r²SCAN gives La2BiV2O8(PO4) [C2/c] a net magnetic moment μ of 0.00 μB/atom.
r²SCAN gives AlB4P4N [R3m] a net magnetic moment μ of 0.00 μB/atom.
r²SCAN gives the Ti-Mo-Re compound TiMoRe2 [Fm-3m] a net magnetic moment μ of 0.00 μB/atom.
r²SCAN gives yttrium palladium antimonide (Y3Pd8Sb4) [Fm-3m] a net magnetic moment μ of 0.00 μB/atom.
HSE06 predicts that Sr(NO3)2 [Pa-3] has a net magnetic moment μ of 0.00 μB/atom.
r²SCAN predicts that lithium silver antimonide (LiAg2Sb) [P63/mmc] has a net magnetic moment μ of 0.00 μB/atom.
r²SCAN gives SrGe2O5 [C2/c] a net magnetic moment μ of 0.00 μB/atom.
r²SCAN predicts that strontium lanthanum titanium nitride (Sr3LaTi4N8) [Cmm2] has a net magnetic moment μ of 0.00 μB/atom.
PBEsol predicts that cobalt beryllium silicide (Co3BeSi4) [I-4m2] has a net magnetic moment μ of 0.00 μB/atom.
r²SCAN gives Cs6Cu2Si2Te7Se [Pm] a net magnetic moment μ of 0.00 μB/atom.
r2SCAN+rVV10 gives mercury zinc sulfide (HgZnS2) [R3m] a net magnetic moment μ of 0.00 μB/atom.
r²SCAN predicts that iron palladium silicide (FePdSi) [P-62m] has a net magnetic moment μ of 0.00 μB/atom.
r²SCAN predicts that Pb7Bi4Te11Se2 [P-1] has a net magnetic moment μ of 0.00 μB/atom.
r²SCAN predicts that the Ti-Tc-Ru compound Ti2TcRu [Fm-3m] has a net magnetic moment μ of 0.00 μB/atom.
r2SCAN+rVV10 predicts that CaEuCdSb2 [Cmc21] (remark: the magnetic order is undecided) has a net magnetic moment μ of 1.40 μB/atom.
PBEsol predicts that tantalum tungsten boride (TaWB) [Ima2] has a net magnetic moment μ of 0.00 μB/atom.
r²SCAN gives scandium nitride (Sc4N3) [R-3m] a net magnetic moment μ of 0.00 μB/atom.
r²SCAN gives Sc4MgB4ON2 [P-3m1] a net magnetic moment μ of 0.00 μB/atom.
r²SCAN gives CsSiBS4 [I-4] a net magnetic moment μ of 0.00 μB/atom.
r²SCAN predicts that Sc5O4N [R-3m] has a net magnetic moment μ of 0.00 μB/atom.
r²SCAN predicts that the Pd-Cu-Hg compound Pd5CuHg3 [P63/mcm] has a net magnetic moment μ of 0.00 μB/atom.
HSE06+D3 predicts that Mg4SnGeS6 [P-3m1] has a net magnetic moment μ of 0.00 μB/atom.
HSEsol predicts that potassium yttrium tin sulfide (KYSnS4) [P-1] has a net magnetic moment μ of 0.00 μB/atom.
r2SCAN0 gives sodium hafnium fluoride (Na2HfF6) [P-3m1] a net magnetic moment μ of 0.00 μB/atom.